Calculated properties

4H-silicon carbide, phosphorus–hydrogen complex (P_Si–H_i), 4H polytype, charge +1, spin 1/2, on the hexagonal site of Si, about C3v symmetry, nucleus: H with 1 C at 1.09 Å and 1 P at 1.75 Å, part of the defect, 1.75 Å from the atom with the most spin by HSE06 (remark: this charge is never the stable one) -> isotropic component of the ¹H hyperfine tensor -12.8 MHz, ¹H anisotropic hyperfine constant b (A∥ = a + 2b) 13.9 MHz, local spin population from Voronoi analysis 0.040 electrons, integrated s spin density inside the atomic PAW sphere -0.003 electrons, site-projected net spin of p character (PAW sphere) 0.008 electrons
gallium nitride (GaN), iron–hydrogen complex (Fe_Ga–H_i), charge +1, spin 5/2, about C3v symmetry, nucleus: H with 1 N at 1.01 Å and 1 Fe at 2.04 Å, part of the defect, 2.04 Å from the atom with the most spin by r2SCAN on HSE06 geometries -> isotropic component of the ¹H hyperfine tensor -2.22 MHz, ¹H anisotropic hyperfine constant b (A∥ = a + 2b) 8.69 MHz, local spin population from Voronoi analysis 0.040 electrons
alpha-Al2O3 [R-3c], Mg on Al's site next to interstitial H, charge -1, spin 1/2, about C3 symmetry, nucleus: H with 1 Mg at 1.90 Å, 1 Al at 1.91 Å and 6 O at 2.03 to 2.10 Å, part of the defect and with the most spin by PBEsol on HSE06 geometries (remark: this charge is never the stable one) -> isotropic component of the ¹H hyperfine tensor 1287 MHz, ¹H anisotropic hyperfine constant b (A∥ = a + 2b) 7.60 MHz, local spin population from Voronoi analysis 0.624 electrons
diamond cubic Si [Fd-3m], Zn on Si's site next to interstitial H, charge 0, spin 1/2, about C1 symmetry, nucleus: H with 1 Si at 1.48 Å and 1 Zn at 1.75 Å, part of the defect, 3.23 Å from the atom with the most spin by r2SCAN on HSE06 geometries (remark: probably depends on the cell's size) -> isotropic component of the ¹H hyperfine tensor -0.29 MHz, ¹H anisotropic hyperfine constant b (A∥ = a + 2b) -0.89 MHz, local spin population from Voronoi analysis 0.009 electrons
alpha-quartz SiO2 [P3221], N on O's site next to interstitial H, charge +1, spin 1/2, about C1 symmetry, nucleus: H with 1 N at 1.03 Å, part of the defect, 1.03 Å from the atom with the most spin by PBEsol on HSE06 geometries -> isotropic component of the ¹H hyperfine tensor -40.5 MHz, ¹H anisotropic hyperfine constant b (A∥ = a + 2b) 23.0 MHz, local spin population from Voronoi analysis 0.043 electrons
monoclinic HfO2 [P21/c], Mg on Hf's site next to interstitial H, charge 0, spin 1/2, about C1 symmetry, nucleus: H with 1 O at 0.99 Å, 1 Mg at 2.09 Å and 1 Hf at 2.48 Å, part of the defect, 2.93 Å from the atom with the most spin by HSE06 (remark: this charge is never the stable one) -> isotropic component of the ¹H hyperfine tensor -0.44 MHz, ¹H anisotropic hyperfine constant b (A∥ = a + 2b) 2.42 MHz, local spin population from Voronoi analysis 0.000 electrons
ordered Hf0.5Zr0.5O2 [Pc], hydrogen–oxygen complex (H_i–O_i), polar orthorhombic phase, Hf and Zr in alternate (001) planes, charge 0, spin 1/2, about C1 symmetry, nucleus: H with 1 O at 0.99 Å and 1 Zr at 2.27 Å, part of the defect, 3.2 Å from the atom with the most spin by r2SCAN on HSE06 geometries (remark: this charge is never the stable one) -> isotropic component of the ¹H hyperfine tensor 4.16 MHz, ¹H anisotropic hyperfine constant b (A∥ = a + 2b) 2.36 MHz, local spin population from Voronoi analysis 0.003 electrons
monoclinic zirconia, fluorine–hydrogen complex (F_O–H_i), charge +1, spin 1/2, on the O site with 3 Zr at a mean 2.09 Å, about C1 symmetry, nucleus: H with 1 O at 0.97 Å and 1 Zr at 2.48 Å, part of the defect, 2.58 Å from the atom with the most spin by r2SCAN on HSE06 geometries (remark: this charge is never the stable one) -> isotropic component of the ¹H hyperfine tensor 27.2 MHz, ¹H anisotropic hyperfine constant b (A∥ = a + 2b) 2.09 MHz, local spin population from Voronoi analysis 0.014 electrons
beta-silicon nitride, vacancy–hydrogen complex (V_N–H_i), charge -1, spin 1/2, on the N site with 3 Si at a mean 1.74 Å, about C1 symmetry, nucleus: H with 2 Si at 1.58 to 1.71 Å, part of the defect, 1.58 Å from the atom with the most spin by r2SCAN on HSE06 geometries (remark: this charge is never the stable one) -> isotropic component of the ¹H hyperfine tensor 19.1 MHz, ¹H anisotropic hyperfine constant b (A∥ = a + 2b) -7.20 MHz, local spin population from Voronoi analysis 0.079 electrons
sinoite (disilicon dinitride oxide), fluorine–hydrogen complex (F_O–H_i), charge -1, spin 1/2, about Cs symmetry, nucleus: H with 2 Si at 1.76 to 1.77 Å, part of the defect, 1.76 Å from the atom with the most spin by DD-PBE0 on HSE06 geometries (remark: this charge is never the stable one) -> isotropic component of the ¹H hyperfine tensor 266 MHz, ¹H anisotropic hyperfine constant b (A∥ = a + 2b) 3.12 MHz, local spin population from Voronoi analysis 0.194 electrons
zircon-type hafnium silicate, vacancy–hydrogen complex (V_O–H_i), charge 0, spin 1/2, about Cs symmetry, nucleus: H with 1 Si at 1.47 Å and 1 Hf at 2.33 Å, part of the defect, 2.8 Å from the atom with the most spin by PBEsol on HSE06 geometries (remark: this charge is never the stable one) -> isotropic component of the ¹H hyperfine tensor -9.45 MHz, ¹H anisotropic hyperfine constant b (A∥ = a + 2b) 15.3 MHz, local spin population from Voronoi analysis 0.200 electrons
h-boron nitride [P63/mmc], hydrogen–hydrogen complex (H_i–H_i), at the measured lattice, charge +1, spin 1/2, about Cs symmetry, nucleus: H with 1 B at 1.34 Å, part of the defect and with the most spin by DD-PBE0 on HSE06 geometries (remark: this charge is never the stable one) -> isotropic component of the ¹H hyperfine tensor 747 MHz, ¹H anisotropic hyperfine constant b (A∥ = a + 2b) 11.7 MHz, local spin population from Voronoi analysis 0.346 electrons
IGZO (InGaZnO4) [P2/m], zinc–hydrogen complex (Zn_Ga–H_i), Ga and Zn ordered in rows, charge +1, spin 1/2, about C1 symmetry, nucleus: H with 1 O at 0.97 Å, part of the defect, 3.55 Å from the atom with the most spin by HSE06 -> isotropic component of the ¹H hyperfine tensor -0.02 MHz, ¹H anisotropic hyperfine constant b (A∥ = a + 2b) 1.32 MHz, local spin population from Voronoi analysis 0.000 electrons
rutile tin dioxide, vacancy–hydrogen complex (V_Sn–H_i), charge -2, spin 1/2, about C1 symmetry, nucleus: H with 1 O at 0.98 Å, part of the defect, 3.44 Å from the atom with the most spin by HSE06 -> isotropic component of the ¹H hyperfine tensor -0.01 MHz, ¹H anisotropic hyperfine constant b (A∥ = a + 2b) 1.85 MHz, local spin population from Voronoi analysis 0.000 electrons
MgO [Fm-3m], interstitial H next to interstitial H, charge -1, spin 1/2, about D2h symmetry, nucleus: H with 1 H at 1.21 Å and 4 Mg at 1.76 to 2.04 Å, part of the defect and with the most spin, mean of 2 alike by HSE06 (remark: this charge is never the stable one) -> isotropic component of the ¹H hyperfine tensor 609 MHz, ¹H anisotropic hyperfine constant b (A∥ = a + 2b) 3.10 MHz, local spin population from Voronoi analysis 0.332 electrons, integrated s spin density inside the atomic PAW sphere 0.154 electrons, site-projected net spin of p character (PAW sphere) 0.004 electrons
aluminum nitride (AlN), hydrogen–hydrogen complex (H_i–H_i), charge -1, spin 1/2, about C3v symmetry, nucleus: H with 3 Al at 2.00 to 2.01 Å, 3 N at 2.14 Å and 1 H at 2.22 Å, part of the defect and with the most spin by HSE06 (remark: this charge is never the stable one) -> isotropic component of the ¹H hyperfine tensor 1091 MHz, ¹H anisotropic hyperfine constant b (A∥ = a + 2b) 1.49 MHz, local spin population from Voronoi analysis 0.513 electrons, integrated s spin density inside the atomic PAW sphere 0.286 electrons, site-projected net spin of p character (PAW sphere) 0.001 electrons